First-principles data

DFT-r2SCAN predicts that the Ga–B complex (GaSi–BSi) in quartz (silica) [P3₂21] has a (-/2-) charge transition level above the VBM of 2.83 eV.

DFT-HSE06 gives a (110) slab of hardystonite (Ca₂ZnSi₂O₇) (top layer a half-occupied layer of Zn, then 2 O, from the bulk band edges) an electron affinity (EA) of 1.38 eV.

r2SCAN with HSE06 band edges predicts that a N dopant on a S site (NS) in monoclinic Cu₂CdSiSeS₃ [Cm] (site 2a at 0.89 0 0.74, in the growth that favours it most) (remark: further charges may be stable) has a defect formation enthalpy with the Fermi energy at midgap of 2.60 eV.

DFT-r2SCAN gives a (001) slab of monoclinic Ba₂CaUO₆ [P2₁/c] (top layer O, then 2 Ba, from the bulk band edges) an ionization energy of 4.15 eV.